Calculated properties

According to r2SCAN, Sc2PtSe (space group No. 63) has an unscreened intraband plasma energy of 3.56 eV, a minimum unscreened plasma energy over polarizations of 1.56 eV, a position of the lowest plasmon resonance of 15.36 eV, a solar-weighted absorptance of an optically thick sample of 55 %, a luminous transmittance T_lum for a 10 nm thin film of 39 % and a spectral extent of optical hyperbolicity of 0.00 eV.